In0.5Ga0.5P grown pseudomorphically on GaAs(001), P atom (bonded to 2 Ga at 2.38 to 2.39 Å and 2 In at 2.52 to 2.53 Å; 6.3 Å into the In0.5Ga0.5P from the interface) in a stack
functional: HSE06 ΔSCF
remark: atoms' shifts narrowly missed their lab check; one small model of the interface; the alloy is an ordered stand-in
P 2p XPS peak shift toward higher binding energy from the average position inside the In0.5Ga0.5P: 0.00 eV

Pca2_1 ZrO2 (011) slab in vacuum (8 cation layers), spontaneous polarization along c, positive termination gains 1 Cl⁻ and negative termination gains 1 H⁺, both per 38 Å²
functional: r²SCAN+rVV10
remark: not checked against measurements; sensitive to the arrangement of H; the k-mesh can miss a band edge
surface ionization energy at the positive end of the polarization: 8.40 eV
ionisation energy at the polarisation's negative face: 5.78 eV
E_vac − E_CBM at the positive polar face: 4.58 eV
electron affinity of the negative polar surface: 1.96 eV
computed electronic band gap (counting any surface states): 3.8 eV

gas-phase dissociative electron attachment e⁻ + CoCl2(PMe3) → CoCl2⁻ + PMe3
functional: B2GP-PLYP-D3(BJ)//ωB97X-D3(BJ)
remark: not checked against measurements; spin-contaminated
thermochemical threshold E_th(0 K): -1.33 eV

SiO2/Si(110) interface, O atom (bonded to 2 Si at 1.62 to 1.66 Å with an angle of 142°; 3.3 Å from the defect's centre; 0.9 Å into the amorphous SiO2 from the interface) at a Si dangling bond (backed by three Si, a centre of the Pb family) (charge 0; spin moment 1 μB; 0.8 Å into the Si from the interface) in a stack
functional: HSE06 ΔSCF
remark: atoms' shifts narrowly missed their lab check; one small model of the interface; the mean of any spin-split line
O 1s XPS peak shift toward higher binding energy from the average position inside the amorphous SiO2 before the defect is introduced: -0.88 eV

the reaction CH3CHC* → CH2CHC* + H* on Si-terminated PtSi(011) (axes b < a < c)
functional: harmonic transition-state theory on rev-vdW-DF2
remark: this method missed its lab check on barriers; the surface itself rearranges
log10 k_fwd (s⁻¹) at 200 °C: 4.1
log10 k_fwd (s⁻¹) at 300 °C: 5.4
log10 k_fwd (s⁻¹) at 400 °C: 6.4

wurtzite aluminum nitride (P6_3mc, no. 186), point defect C_Al, charge 0, spin 1/2, about Cs symmetry, nucleus: Al with 4 N at 1.85 to 1.99 Å, 3.06 Å from the atom with the most spin, mean of 2 alike
functional: PBEsol on HSE06 geometries
remark: the isotropic part lacks core polarization
²⁷Al isotropic hyperfine coupling constant: 17.7 MHz
b(²⁷Al) = (A_∥ − A_iso)/2: 1.44 MHz

gas-phase reaction GaCl2(NiPr2) → GaCl2 + NiPr2
functional: CCSD(T)//PBE0-D3(BJ)
remark: not checked against measurements
DH_298 (bond dissociation enthalpy): 321.4 kJ mol⁻¹

Nb–Tc pair (neutral atoms, isolated), lowest-energy state found, classical scattering from the repulsive branch, as a function of c.m. collision energy
functional: scalar-relativistic r²SCAN
remark: not checked against measurements
σ_m at 100 eV: 4.32 Å²
σ_m at 300 eV: 2.96 Å²
σ_m at 1000 eV: 1.74 Å²
σ_m at 3000 eV: 0.917 Å²

F on O's site in amorphous In-Ga-Zn oxide (In:Ga:Zn = 2:3:1), at an O site originally bonded to Ga at 1.86 Å, Ga at 1.87 Å, In at 2.30 Å, Fermi level at the conduction band minimum, against ½F2 and ½O2
functional: DD-PBE0
remark: a learned potential made the glass; not checked against measurements; one site in one model
formation energy in charge state +1: -0.21 eV
formation energy in charge state -1: 0.12 eV

the gas-phase oxidative addition Rh(Me-amd)(CO) + H2O → RhH(Me-amd)(OH)(CO), Me-amd: N,N'-dimethylacetamidinate
functional: transition-state theory with Eckart tunneling on r²SCAN-D4//ωB97X-D3(BJ)
remark: the same calculation in ωB97M-V missed its lab check on rates; may be far slower at low pressure
log₁₀[k_∞(100 °C)/(cm³ molec⁻¹ s⁻¹)]: -11.9
log₁₀[k_∞(200 °C)/(cm³ molec⁻¹ s⁻¹)]: -12.2
log₁₀[k_∞(300 °C)/(cm³ molec⁻¹ s⁻¹)]: -12.5
log₁₀[k_∞(400 °C)/(cm³ molec⁻¹ s⁻¹)]: -12.6

Ar–Ta pair (neutral atoms, isolated), lowest state found, V(r)/(Z_1Z_2e²/4πε_0r)
functional: scalar-relativistic r²SCAN
remark: not checked against measurements
interatomic screening function at 0.7 Å separation: 0.0213
interatomic screening function at 0.8 Å separation: 0.0149
interatomic screening function at 0.9 Å separation: 0.0104

Rh5/W(110), lowest total energy among the structures sampled, no cluster-surface reaction
functional: r²SCAN+rVV10
remark: this method missed its lab check
average adatom–adatom binding energy per atom of the cluster, isolated-adatom reference (positive = attractive): 0.18 eV
adatom detachment energy (one atom, final state an isolated adatom): 0.28 eV
energy per atom relative to the bulk metal: -0.71 eV
cluster binding energy per atom with respect to atoms in vacuum (> 0 if bound): 6.50 eV
energy cost of dividing into two surface-bound clusters with 3 and 2 atoms: 0.54 eV

vitreous HfO2, reaction Hf-O + CH3OH → Hf-OCH3 + H-O of one molecule with one Hf-O bond, arithmetic mean across 3 typical bonds
functional: PBE0-D3(BJ) on r²SCAN+rVV10 geometries
remark: the same calculation in r2SCAN+rVV10 missed its lab check on reaction energies; a learned potential made the glass; the search is unsure in glasses with a metal; many such bonds gave no path; at some sites the attacked bond doesn't fully break
Δ_rE relative to the infinitely separated molecule and glass, negative if exoergic: 3.04 eV

Cu2O(100) with 5.6 bridging OH/nm² (model of native copper oxide), reaction O-H* + HfCp2Cl2 → O-Hf(C5H5)Cl2* + CpH (HfCp2Cl2 = dichlorobis(cyclopentadienyl)hafnium), 1.43 nm² supercell
functional: r²SCAN+rVV10
remark: this method missed its lab check on barriers
surface reaction barrier starting from the adsorbed state: 1.37 eV
transition-state energy relative to the separated reactants: 0.09 eV

CF4 adsorbed on fluorinated α-Al2O3(0001), with 15.3 bridging F per nm², coverage 0.73 per nm², intact
functional: r²SCAN+rVV10
surface distortion energy: 0.00 eV
ΔE_def of the adsorbate: 0.00 eV
interaction energy of the deformed adsorbate and surface: -0.21 eV
dispersion component of the adsorption energy from the nonlocal correlation functional: -0.15 eV
ΔZPVE upon adsorption: 0.01 eV
highest harmonic vibrational frequency of the adsorbate: 1239 cm^-1

a-InGaZnO4 (cooling rate 270 K/ps), Ga atom (with a share of the trapped electrons; neighbours O at 1.89, 1.90 and 1.91 Å; nearest metal Ga at 2.37 Å; 2.28 Å from the defect) at interstitial H (charge -1; as a hydroxyl; nearest metals Ga at 2.3 Å, Ga at 2.6 Å, In at 2.9 Å, Ga at 2.9 Å and Zn at 3.0 Å)
functional: LAK ΔSCF on r²SCAN geometries
remark: not checked against measurements; a learned potential made the glass; metals trap two of the electrons, and in HSE06 such forms are almost never as stable as charge +1; includes a lasting rearrangement of the glass; without the cell's charged background, about 0.2 eV higher per unit of positive charge
Ga 2p chemical shift in binding energy, referenced to the average of all Ga sites in the defect-free film: 0.02 eV

gas-phase dissociative ionization e⁻ + SiMe2(NCO) → SiMe(NCO)⁺ + CH3 + 2 e⁻
functional: PBE0-D3(BJ)//ωB97X-D3(BJ)
remark: not checked against measurements
thermochemical threshold E_th(0 K): 10.69 eV

Al0.25Ga0.75N with Si3N4 films on its polar faces, Si atom (bonded to 4 N at 1.72 to 1.94 Å; 0.0 Å from the defect's centre; 0.6 Å into the amorphous Si3N4 from the interface at the N face (000-1) of Al0.25Ga0.75N) at a Si dangling bond (backed by three N) (charge +1; 0.6 Å into the amorphous Si3N4 from the interface at the N face (000-1) of Al0.25Ga0.75N) in a stack
functional: r²SCAN ΔSCF on HSE06 geometries
remark: atoms' shifts narrowly missed their lab check; one small model of the interface; the frozen core made Si's shifts 12% too large in test molecules
Si 2p XPS peak shift toward higher binding energy from the average position inside the amorphous Si3N4 before the defect is introduced: 0.84 eV

a-SiO2 (4.1 OH/nm²), surface Si atom (bonded to 3 O, and to O of the adsorbate; 1.7 Å below the adsorbate-free surface's top heavy atom) beside reacted SO2 (inserted into a surface Si-O bond), adsorbed at an areal density of 0.69/nm²
functional: HSE06 ΔSCF on r²SCAN+rVV10 geometries
remark: its lab check passed, but had no case like this; one small patch, and a learned potential made the glass; the surface is metastable, as it has a lower form; other products may be lower
Si 2p3/2 BE (vs. E_vac of the adsorbate-free surface, one-point calibration to experiment): 109.16 eV
ΔE_B(Si 2p3/2) relative to the substrate line: 0.24 eV

Si(100)-(2×1):H with one H on each dimer atom, etch step (*Si)2SiCl2 + Cl(g) → (*Si)SiCl3 + *Si• (Cl• breaking the Si-Si back bond; once the site has reacted with 1 HCl), 1.18 nm² surface cell
functional: rev-vdW-DF2//r²SCAN+rVV10
remark: not checked against measurements; the path was followed in a higher electronic state; without the halogen atom's spin-orbit coupling
reaction energy ΔE_r from the isolated reactants to the product: -1.91 eV

the reaction Ru(CH3)Cl(CO)3* + H* → RuCl(CO)3* + CH4* on Ru(0001)
functional: r²SCAN+rVV10//rev-vdW-DF2
remark: this method puts whole depositions too far uphill
energy of reaction with all species adsorbed separately: -0.29 eV

a single Ir adatom at a B step (with a triangular microfacet), with Mn in every second site of its edge, of Ir(111)
functional: DFT (PBEsol)
remark: the adatom is metastable, as it's lower once it enters or rearranges the surface; the added element's arrangement is assumed
distance to the nearest Ir atom at the step's foot: 2.51 Å
Bader net atomic charge at the bottom of the step: -0.19 e
absolute Hirshfeld spin moment at the foot of the step: 0.11 μ_B

wurtzite GaN with Lu on 8.33% of the cation sites, (0001) film at -2% biaxial strain, one quasi-random Ga44Lu4N48 cell, single domain
functional: DFT (PBEsol)
remark: not checked against measurements
piezoelectric tensor component e33: 0.62 C m⁻²
piezoelectric tensor component e31: -0.60 C m⁻²
piezoelectric tensor component e15: -0.40 C m⁻²
clamped-film piezoelectric coefficient e31,f: -0.79 C m⁻²

CoSi2(001)/Pca2_1-Hf0.5Zr0.5O2(001)/CoSi2(001) junction in short circuit with Co termination of both electrodes, 8 cation planes thick, ordered alloy, fluorite-type CoSi2 strained to fit the film, abrupt single-domain model, polarization counted from cubic fluorite, polarized from bottom to top, with one O moved from the film's outermost layer into the electrode at the top interface, one per 53 Å², neutral cell, planes counted from the interface that the polarization points away from
functional: r²SCAN+rVV10
remark: not checked against measurements; the electrode is strained by up to 5.1%
cation ⟨q_Bader⟩ in cation layer 7: 2.66 e
cation ⟨q_Bader⟩ in cation layer 8: 2.31 e